First-principles data

[HSE12s] MgBa2AsSb, (100) surface slab, about 10 Å thick (on the ordered crystal's own axes): ionization energy = 3.7 eV
[HSE06] Ga2BP3 [#156], (11-20) surface, 7.3 Å film: ionization energy = 5.8 eV